formula; system; functional; remark; result
α-cristobalite SiO2(101) slab with 4.9 single Si–OH groups per square nanometer of surface; "reaction Ge-O-H* + ZnEt2 → Ge-O-ZnEt* + C2H6 (next cycle's ligand exchange; following O-H* + GeCl4 → O-GeCl3* + HCl and then O-GeCl3* + H2O → O-GeCl2(OH)* + HCl and then O-GeCl2(OH)* + H2O → O-GeCl(OH)2* + HCl and then O-GeCl(OH)2* + H2O → O-Ge(OH)3* + HCl; the grafted Ge is bonded to one O of the surface), 1.63 nm² cell"; HSE06-D3(BJ)//r²SCAN+rVV10 with a ωB97M-V cluster correction; r2SCAN+rVV10 missed its lab check on barriers; "activation barrier (from the adsorbed state) 0.93 eV; transition-state energy (relative to the separated reactants) 0.16 eV; overall barrier (largest rise from any state to a later one, desorption included) 0.93 eV"
β-Si3N4(0001) with a mixed termination of 6.0 NH and 6.0 Cl per nm²; etch step (*N)2(*NH)SiCl + HF(g) + H2O(g) → (*N)2(*NH)SiF + HCl(g) + H2O(g) (HF replacing Cl, with H2O as the proton's relay), 1.50 nm² cell; HSE06-D3(BJ)//r²SCAN+rVV10 with a ωB97M-V cluster correction; r2SCAN+rVV10 missed its lab check on barriers; "activation barrier (from the adsorbed state) 1.44 eV; transition-state energy (relative to the separated reactants) 0.84 eV; reverse barrier (from the adsorbed products) 1.99 eV; overall barrier (largest rise from any state to a later one, desorption included) 1.44 eV"
ZnF2(110); ligand transfer F* + SiCl(CH3)3 → Cl* + SiF(CH3)3, which hands Cl to a top Zn atom (originally bonded to 5 F), 1.65 nm² cell; ωB97M-V//r²SCAN+rVV10; r2SCAN+rVV10 missed its lab check on barriers; "activation barrier (from the adsorbed state) 0.89 eV; transition-state energy (relative to the separated reactants) -0.16 eV; reverse barrier (from the adsorbed products) 1.03 eV"
clean strained Si(001)-(2×1), ε∥ = +1.5%; "reaction C (second layer) + Si (top layer) → C (top layer) + Si (second layer) (direct exchange between the top two layers; the two bonded atoms swap places directly, with no adatom or vacancy to help), 2.44 nm² cell"; r²SCAN+rVV10; "not checked against measurements; the reference surface relaxed to a lower form"; activation barrier 1.52 eV
pristine GaAs(110); "etch step (*AsCl)(*Cl)GaCl2 → the surface without it + GaCl3(g) (GaCl3 leaving; once the site has reacted with 3 Cl2), 1.35 nm² cell"; RPBE//r²SCAN+rVV10; "not checked against measurements; no saddle was found"; "activation barrier -0.15 eV; overall barrier (largest rise from any state to a later one, desorption included) 0.00 eV"
F-terminated m-ZrO2(-111) (18.0 F nm⁻²); ligand transfer F* + SiCl(CH3)3 → Cl* + SiF(CH3)3, which hands Cl to a top Zr atom (originally bonded to 5 F and 3 O), 1.33 nm² cell; ωB97M-V//r²SCAN+rVV10; "r2SCAN+rVV10 missed its lab check on barriers; a lower path may exist; the starting site has a lower form; the surface is metastable, as it has a lower form"; "activation barrier (from the adsorbed state) 1.11 eV; transition-state energy (relative to the separated reactants) 0.44 eV; reverse barrier (from the adsorbed products) 1.10 eV"
AlN(10-10) with every surface Al capped by one NH2 and every surface N by one H; "reaction N-AlMe(OiPr)* + NH2 → N-Al(OiPr)(CH2)* + NH3 (hydrogen abstraction by a radical; following N-H* + AlMe2(OiPr) → N-AlMe(OiPr)* + CH4; the grafted Al is bonded to one N and one NH2 of the surface), 0.93 nm² cell"; HSE06-D3(BJ)//r²SCAN+rVV10; not checked against measurements; activation barrier (from the adsorbed state) 0.39 eV
(2×1) Si0.5Ge0.5(100) with one chlorine atom chemisorbed on each atom of the surface dimers; "etch step (*Si)2SiCl2 → the surface without it + SiCl2(g) (SiCl2 leaving; once the site has reacted with 1 HCl), at the Si that starts bonded to Cl at 2.06, Cl at 2.07, Si at 2.36 and Si at 2.38 Å, whose 2.36 Å bond breaks, whose 2.38 Å bond breaks, 1.22 nm² cell"; HSE06-D3(BJ)//r²SCAN+rVV10; "r2SCAN+rVV10 missed its lab check on barriers; a lower path may exist; includes the strain of a crowded layer; one random arrangement of the alloy; other bonds change too"; "activation barrier 2.41 eV; reverse barrier (from the adsorbed products) 0.10 eV; overall barrier (largest rise from any state to a later one, desorption included) 3.24 eV"
clean GaSb(110); "reaction H2O(g) → OH* + H* (dissociative adsorption; OH goes to the Ga atom and H to the Sb atom) at two bonded surface atoms (bare Ga and bare Sb), 1.58 nm² cell"; r²SCAN+rVV10; this method missed its lab check on barriers; "activation barrier (from the adsorbed state) 1.53 eV; transition-state energy (relative to the separated reactants) 0.70 eV; reverse barrier 0.73 eV"
H-covered Ge(100)-(2×1) at 1 ML (one H per dimer atom); reaction Ge-H* + AlMe2(OiPr) → Ge-Me* + AlHMe(OiPr) (ligand's swap with surface hydrogen), 1.28 nm² cell; rev-vdW-DF2//r²SCAN+rVV10; not checked against measurements; "activation barrier (from the adsorbed state) 1.06 eV; transition-state energy (relative to the separated reactants) 0.52 eV; reverse barrier (from the adsorbed products) 0.84 eV; overall barrier (largest rise from any state to a later one, desorption included) 1.06 eV"
clean InP (110); "reaction GaCl3(g) → GaCl2* + Cl* (dissociative adsorption; GaCl2 goes to the P atom and Cl to the In atom) at two bonded surface atoms (bare In and bare P), 1.47 nm² cell"; r²SCAN+rVV10; this method missed its lab check on barriers; "activation barrier (from the adsorbed state) 0.89 eV; transition-state energy (relative to the separated reactants) -1.65 eV; reverse barrier 0.26 eV"
Si(100) 2×1 with both atoms of every dimer bearing one Cl; "etch step (*Si)2SnCl2 + Cl(g) → (*Si)SnCl3 + *Si• (Cl• breaking the Sn-Si back bond, from the Sn side; once the site has reacted with 1 Cl2; Sn in place of the reacting Si atom), 1.18 nm² cell"; r²SCAN+rVV10; "this method missed its lab check on barriers; a structure isn't fully relaxed; includes the strain of a crowded layer; its electronic state is in doubt; semilocal DFT tends to lower or remove radicals' barriers"; "activation barrier (from the adsorbed state) 0.07 eV; reverse barrier 1.42 eV; overall barrier (largest rise from any state to a later one) 0.07 eV"
non-crystalline Si2N2O with functional groups at areal densities of 1.7 nm⁻² (NH2), 3.4 nm⁻² (OH) and 3.4 nm⁻² (NH); "etch step (*NH)(*O)SiF2 + HCl(g) → (*NH)SiClF2 + *OH (HCl breaking the Si-O back bond; once the site has reacted with 1 HF), at the Si that starts bonded to F at 1.58, F at 1.60, O at 1.62 and N at 1.68 Å, whose 1.62 Å bond breaks, 1.18 nm² cell"; r²SCAN+rVV10; "this method missed its lab check on barriers; a higher saddle may lie on the way; a proton is already shared or passed in the adsorbed state; its edge-sharing tetrahedra may be unusually reactive; one patch of a glass that a learned potential made; one site of one small amorphous model; the saddle covers only a later part of the step; the surface is metastable, as it has a lower form"; activation barrier (from the adsorbed state) 1.97 eV
hydroxylated α-Al2O3(0001), with 15.3 bridging OH per nm²; reaction O-H* + SiBr4 → O-SiBr3* + HBr (first ligand exchange), 1.37 nm² cell; HSE06-D3(BJ)//r²SCAN+rVV10; r2SCAN+rVV10 missed its lab check on barriers; "activation barrier (from the adsorbed state) 0.94 eV; transition-state energy (relative to the separated reactants) 0.23 eV; overall barrier (largest rise from any state to a later one, desorption included) 0.94 eV"
HfF4(100); ligand transfer F* + SiI4 → I* + SiFI3, which hands I to a top Hf atom (originally bonded to 6 F), 1.52 nm² cell; rev-vdW-DF2//r²SCAN+rVV10; r2SCAN+rVV10 missed its lab check on barriers; "activation barrier (from the adsorbed state) 0.99 eV; transition-state energy (relative to the separated reactants) 0.50 eV; reverse barrier (from the adsorbed products) 0.83 eV"
(2×1)-reconstructed diamond(100), dimer atoms each terminated by one H; etch step (*C)2(*CH)CH + HF(g) → (*C)2(*CH)CF + H2(g) (HF replacing H), 1.01 nm² cell; HSE06-D3(BJ)//r²SCAN+rVV10 with a ωB97M-V cluster correction; r2SCAN+rVV10 missed its lab check on barriers; "activation barrier (from the adsorbed state) 4.25 eV; transition-state energy (relative to the separated reactants) 4.11 eV; reverse barrier (from the adsorbed products) 3.42 eV; overall barrier (largest rise from any state to a later one, desorption included) 4.25 eV"